With HSE06, we obtain for Cu₂RbICl₂ (P2₁/m) a computed minimum direct band gap of 3.53 eV, a computed band gap with SOC of 3.45 eV and a computed E_g^dir (with SOC) of 3.45 eV. With HSE06, we obtain for ULaCa₂S₆ (R3) a computed minimum direct band gap of 2.82 eV.